Compound; Symmetry; Theory; Reflectivity at 450 nm [%]; Reflectivity at 550 nm [%]; Reflectivity at 633 nm [%]; Reflectivity at 650 nm [%]
YBi2WO8; Cmmm; r²SCAN; 25; 23; 22; 22
NbAg2Zn3; P4/mmm; r²SCAN; 48; 54; 57; 58
Ir2In2B; Immm; r²SCAN; 32; 41; 50; 51
LaTiAs; P4/nmm; r²SCAN; 34; 42; 45; 45
LaY3Sb4; Cmmm; r2SCAN+rVV10; 38; 38; 38; 38
Pt2PdGa; Fmmm; r²SCAN; 56; 65; 64; 63
SrAg2SnGe; I4mm; r²SCAN; 49; 43; 36; 35
LaPt2Au3; P6/mmm; r²SCAN; 55; 59; 59; 60